Ba2GaNbO6 (space group Fm-3m) was studied in DFT (r2SCAN), where its static dielectric constant ε_0 equals 33.

Within r2SCAN+U and HSE06, O9Ti5 (space group P1) is found to have a static dielectric constant ε_0 of 38.

Cd4SeTe3 (space group P-43m) was studied in r2SCAN and r2SCAN+rVV10, where its static dielectric constant ε_0 equals 10.

Al4Cr2O9 (space group P-3c1) was studied in r2SCAN+U and HSE06, where its static dielectric constant ε_0 equals 10.